Computed values

We ran r²SCAN on LuZn2Ga2 (I4/mmm) (no spin) and found that its density is 8.52 g cm⁻³, its cohesive energy of the solid is 2.97 eV/atom and its density of states at the Fermi level is 0.154 per eV per atom.

When Tl2SnBr2F4 (C2/m) is calculated with DD-RSH-CAM with spin-orbit coupling, the theoretical electronic band gap is 5.70 eV.